DFT results

Compound & System & Functional & Remark & Result \\
\hline
additional F atom in a-W$_2$C & single-cell value, topmost saddle of the optimal percolation path, neighbors W (2.05 Å), W (2.05 Å), W (2.06 Å) & r²SCAN & a learned potential made the glass & Bader charge Q$_B$ of fluorine -0.82 e; approximate partial molar volume of fluorine (per atom) 11.8 Å^3; maximum atomic displacement in the host (occurring for W) 0.42 Å \\
amorphous Al2O3 with 7.2 OH per nm² & F atom (in F5W; bonded to W) of the adsorbed product of the step O-H* + WF6 → O-WF5* + HF, coverage 0.90 per nm² & r²SCAN on r²SCAN+rVV10 geometries & one small patch, and a learned potential made the glass; the surface is metastable, as it has a lower form; the product may have lower forms; less sure, as electrons probably drifted into a level that the hole pulls down & final-state Bader charge of F, including the core-hole charge 0.06 e; Bader electron gain ΔN of the adsorbate in response to core ionization (overestimates the transferred charge) 0.27 \\
fluorinated monoclinic HfO$_2$($\bar{1}$11) surface (18.3 F/nm²) & surface F atom (bonded to Hf, and to Hf of the adsorbate; level with the adsorbate-free surface's top heavy atom; one of 2 alike) beside intact adsorbed HfI4, θ = 0.76 nm⁻² & r²SCAN on r²SCAN+rVV10 geometries & the surface is metastable, as it has a lower form; at best metastable, as a reacted form is lower; a bond of the surface opens & Bader atomic charge q(F) in the electronic ground state -0.74 e; final-state Bader charge of F, including the core-hole charge -0.02 e; difference between the highest and lowest initial-state F 1s shifts of like atoms 0.10 eV \\
bare anatase TiO2(101) & F atom (bonded to Ti of the surface; F-surface Ti 1.95 Å) of reacted NF3 (split into NO (with O from the slab, with no bond to the surface) and 3 × F (on Ti)), coverage 0.86 per nm² & r²SCAN on r²SCAN+rVV10 geometries & other products may be lower; less sure, as electrons probably drifted into a level that the hole pulls down & final-state Bader charge of F, including the core-hole charge 0.02 e; Bader electron gain ΔN of the adsorbate in response to core ionization (overestimates the transferred charge) 0.37 \\
clean Pt(111) & F atom (bonded to Pt of the surface; one of 2 alike) of reacted F2 (split into 2 × F (on Pt)), θ = 0.94 nm⁻² & r²SCAN on r²SCAN+rVV10 geometries & other products may be lower & Bader atomic charge q(F) in the electronic ground state -0.53 e; final-state Bader charge of F, including the core-hole charge 0.01 e; Bader electron gain ΔN of the adsorbate in response to core ionization (overestimates the transferred charge) 0.48 \\
Ge(100)-(2×1) with one OH and one H coadsorbed on each dimer in a non-alternating arrangement along the row & F atom (in F5W; bonded to W; accepting an H bond from O; one of 4 alike) of the adsorbed product of the step O-H* + WF6 → O-WF5* + HF, θ = 0.78 nm⁻² & r²SCAN on r²SCAN+rVV10 geometries & the product may have lower forms & Bader atomic charge q(F) in the electronic ground state -0.64 e; difference between the highest and lowest initial-state F 1s shifts of like atoms 0.37 eV \\
OH-terminated β-Ga$_2$O$_3$(010) with 5.8 terminal and 5.8 bridging hydroxyls per nm² & F atom (in F5W; bonded to W) of the adsorbed product of the step O-H* + WF6 → O-WF5* + HF, θ = 0.73 nm⁻² & r²SCAN on r²SCAN+rVV10 geometries & the product may have lower forms; less sure, as electrons probably drifted into a level that the hole pulls down & final-state Bader charge of F, including the core-hole charge 0.05 e; Bader electron gain ΔN of the adsorbate in response to core ionization (overestimates the transferred charge) 0.28 \\
additional F atom in a-Ta$_{50}$N$_{32}$O$_{18}$ & in one cell, at the highest saddle of the easiest endless path, with nearby atoms O 2.14, Ta 2.20, O 2.33, O 2.34, Ta 2.35, Ta 2.41 Å away & r²SCAN & a learned potential made the glass & Bader charge Q$_B$ of fluorine -0.77 e; approximate partial molar volume of fluorine (per atom) 6.4 Å^3; maximum atomic displacement in the host (occurring for O) 1.40 Å \\
(001)-oriented monoclinic HfO$_2$ between (001)-oriented Ti$_3$AlC electrodes & added F atom (bonded to 2 Hf at 2.08 Å with an angle of 142°; 2.7 Å into the monoclinic HfO2(001) from the electrode's outer plane) at F on O's site (2.7 Å into the monoclinic HfO2(001) from the electrode's outer plane) in a stack & r²SCAN & one small model of the interface; atoms move off their sites; the stack's own moments are left out & net atomic charge of F from Bader analysis of the ground state -0.84 e; on-site electron population difference, core-hole state minus ground state, in bands within ~1 eV of E$_F$ -0.01 \\
bare Co(0001) & F atom (bonded to 3 Co of the surface; one of 2 alike) of reacted SF4 (split into F2S (on Co) and 2 × F (on Co)), coverage 1.19 per nm² & r²SCAN on r²SCAN+rVV10 geometries & other products may be lower & Bader atomic charge q(F) in the electronic ground state -0.69 e; final-state Bader charge of F, including the core-hole charge -0.06 e; Bader electron gain ΔN of the adsorbate in response to core ionization (overestimates the transferred charge) 0.40 \\
Si0.5Ge0.5(100), with OH on each dimer's Si and H on its Ge, on alternate sides of the row & F atom (in F2N; bonded to N; accepting an H bond from O; one of 2 alike) of reacted NF3 (split into F2N (on Ge) and F (on Si)), coverage 0.82 per nm² & r²SCAN on r²SCAN+rVV10 geometries & one random arrangement of the alloy; other products may be lower; less sure, as electrons probably drifted into a level that the hole pulls down & final-state Bader charge of F, including the core-hole charge 0.13 e; Bader electron gain ΔN of the adsorbate in response to core ionization (overestimates the transferred charge) 0.44 \\
zircon-type HfSiO$_4$ & Al$_{Si}$-F$_{O}$ associate, charge 0, atom: F with 1 Al at 1.76 Å and 2 Hf at 2.18 to 2.43 Å, part of the defect & r²SCAN & - & ground-state q$_{Bader}$(F) -0.84 e \\